compound	system	method	remark	result
W substituting for Si at the coincidence interface of tetragonal MoSi$_2$(110) with Ti-terminated TiN(111)	one solute atom per 0.71 nm², matched at 4:9 surface cells, rotated by 0.1°, TiN strained by 0.9% and 0.6%	RPBE	not checked against measurements; an idealized interface, with no sites tried inside the TiN	segregation energy at the most stable site, relative to a substitutional site in bulk MoSi$_2$ (negative = favorable segregation) -1.86 eV
Ti substituting on the Mo site at the (211) twin interface in C11b-type MoSi$_2$	substituting on the most compressed Mo site, one solute atom per 0.85 nm²	DFT-r2SCAN	not checked against measurements	ΔE$_{seg}$ from a substitutional site in bulk MoSi$_2$ (negative = attractive) -0.16 eV